Computed values

At the HSE06 hybrid DFT level, tetragonal MgCd2Be2Te5 [I-4m2] (shear strain of +1.12% between the [001] and [110] directions) shows a theoretical band-gap energy of 2.45 eV. At the r2SCAN-L level, tetragonal ordered Cd0.5Hg0.5S [I-42d] (+1% (100) biaxial strain) shows a theoretical E_g (direct) of 0.411 eV. At the r2SCAN meta-GGA level, YNi3Cu2 [P6/mmm] shows a theoretical band-gap energy of 0.00 eV. At the HSE06 hybrid DFT level, Zn3HgS4 [Amm2] shows an alloy formation enthalpy from the P42/mnm parent compounds ZnS and HgS of 20.33 meV per atom. At the HSE06 hybrid DFT level, rhombohedral ordered BeS0.2Se0.8 [R3m] shows an effective mass of electrons of 0.34 m_e. According to HSE06 hybrid DFT, orthorhombic MgZrN2 [Pnma] (lattice fixed to that of MgTiN2) has a theoretical E_g (direct) of 2.362 eV. At the DFT-LDA level, NiIn2 [Fm-3m] (on the lattice of PdIn2) shows an electronic DOS in a window of about ±0.2 eV centered on the Fermi energy of 0.473 states/eV per atom, a mean Fermi velocity ⟨v_F⟩ of 9.197 10⁵ m/s and a largest on-site spin moment of 0.000 μB. According to GGA-PBEsol, tetragonal V2Co3 [I4/mmm] has a theoretical band-gap energy of 0.00 eV. As measured, MgNi2In (Fm-3m) has a = 6.167 Å (Cu2MnAl type). At the r2SCAN meta-GGA level, Heusler MgNi2In [Fm-3m] shows a cell parameter a of 6.118 angstrom, a ρ of 7.440 g cm⁻³, a mean nearest-neighbour distance of 2.649 angstrom and a shortest Ni nearest-neighbor distance of 2.649 angstrom. According to r2SCAN meta-GGA, hexagonal Ba3BSbO3 [P63/mmc] (lattice fixed to that of Sr3BSbO3) has a mean nearest-neighbour distance of 2.106 angstrom and an avg. 1NN shell distance (Ba site) of 2.661 angstrom. According to GGA-PBEsol, Be3Hg5S6Se2 [P3m1] has a lowest q = 0 optical phonon frequency ν_opt (minus sign if imaginary) of 10.87 1/cm. At the r2SCAN+D3(BJ)-ATM level, orthorhombic ordered Ba0.25Sr0.75S0.25Se0.75 [Pmmm] shows a hole effective mass (harmonic mean over directions) of 0.503 m_e, a largest normal-mode wavenumber at the simulation cell's Brillouin-zone center of 201.3 1/cm and an alloy formation enthalpy from the Pmmm parent compounds Ba4SSe3 and Sr4SSe3 of 17.24 meV per atom. According to PET-MAD-S 1.6 (machine-learned potential), cubic CaMgZnAl [F-43m] (at a pressure of 6 GPa) (remark: without LO-TO splitting) has a highest-frequency Γ mode without LO–TO splitting of 293 1/cm. At the HSE06+D3(BJ) level, trigonal Na2ThBr6 [P-31m] shows a volume of 31.4 Å3/atom. At the r2SCAN meta-GGA level, orthorhombic ordered CdSnS0.5SeTe0.5 [Pmm2] shows a lowest q = 0 optical phonon frequency ν_opt (minus sign if imaginary) of -52.38 1/cm. At the r2SCAN meta-GGA level, monoclinic Sr2Ca4TeSe5 [C2] shows a volume of 28.8 Å3/atom.